Relaxed structures from a DFT study of the reaction H2* + Cl* → HCl* + H* on Ni-terminated δ-Ni2Si(100) (axes b < a < c) precovered with 5.7 Cl per nm²

They can include metastable forms and reference structures, such as a clean host or a free molecule. Learned potentials proposed many of the starting structures, and made any amorphous part.

A slab (Cl6Ni48Si24), relaxed in rev-vdW-DF2 with the first 32 atoms held:
78
Lattice="10.2355 0 0 -0.551 10.2207 0 0 0 22.5" pbc="T T F"
Ni 0.311 1.679 6
Ni 7.85 4.234 6
Ni 5.154 6.789 6
Ni 2.457 9.344 6
Ni 4.737 0.949 6.646
Ni 2.041 3.504 6.646
Ni 9.58 6.059 6.646
Ni 6.883 8.614 6.646
Si 9.008 0.055 6.872
Si 6.311 2.61 6.872
Si 3.615 5.165 6.872
Si 0.918 7.72 6.872
Si 2.542 1.332 7.232
Si -0.155 3.887 7.232
Si 7.384 6.443 7.232
Si 4.687 8.998 7.232
Ni 8.507 2.226 7.459
Ni 5.81 4.782 7.459
Ni 3.114 7.337 7.459
Ni 0.417 9.892 7.459
Ni 6.777 0.401 8.104
Ni 4.081 2.956 8.104
Ni 1.384 5.511 8.104
Ni 8.923 8.067 8.104
Ni 0.762 2.154 8.508
Ni 8.3 4.709 8.508
Ni 5.604 7.264 8.508
Ni 2.907 9.819 8.508
Ni 9.268 0.329 9.154
Ni 6.571 2.884 9.154
Ni 3.874 5.439 9.154
Ni 1.178 7.994 9.154
Si 4.988 1.213 9.283
Si 2.285 3.775 9.296
Si 9.828 6.321 9.311
Si 7.141 8.873 9.297
Si 8.745 2.478 9.767
Si 6.048 5.033 9.767
Si 3.35 7.588 9.771
Si 0.655 10.141 9.771
Ni 2.786 1.59 9.888
Ni 0.08 4.133 9.915
Ni 7.616 6.691 9.916
Ni 4.931 9.256 9.888
Ni 1.757 5.957 10.533
Ni 9.348 8.463 10.533
Ni 7.236 0.837 10.579
Ni 4.491 3.437 10.579
Ni 0.309 1.735 11.08
Ni 7.847 4.231 11.079
Ni 5.21 6.789 11.08
Ni 2.534 9.425 11.06
Ni 4.739 0.951 11.519
Ni 2.034 3.459 11.526
Ni 9.529 6.006 11.539
Ni 6.838 8.605 11.526
Si 6.274 2.571 11.915
Si 3.554 5.125 12.011
Si 8.42 10.213 12.011
Si 0.844 7.641 12.149
Si 2.521 1.298 12.242
Ni 3.071 7.315 12.156
Si 4.655 8.975 12.242
Ni 0.398 9.848 12.156
Si -0.202 3.828 12.263
Si 7.327 6.393 12.263
Ni 8.46 2.185 12.444
Ni 5.771 4.733 12.444
Ni 1.391 5.487 12.89
Ni 8.899 8.073 12.891
Ni 6.777 0.416 13.037
Ni 4.095 2.957 13.038
Cl 2.823 1.614 14.418
Cl 0.304 4.334 14.444
Cl 7.808 6.925 14.446
Cl 4.954 9.295 14.418
Cl 7.963 1.649 14.568
Cl 5.263 4.207 14.568
